Simulation summary

Crystal	Functional	Remark	Activation enthalpy at 298 K (from separated reactants, singlet path) [kJ/mol]
homogeneous gas-phase protolytic reaction between Hf(OH)3I and H2O producing Hf(OH)4 and HI	r2SCAN-D4//ωB97X-D3(BJ)	the same calculation in ωB97M-V missed its lab check on activation energies; the saddle lies below the separated products	7.2
gas-phase oxidative addition NbCp(CO)3 + CH4 → NbH(CH3)Cp(CO)3	r2SCAN-D4//ωB97X-D3(BJ)	the same calculation in ωB97M-V missed its lab check on activation energies; part of the path wasn't followed, so the barrier may be higher	50.8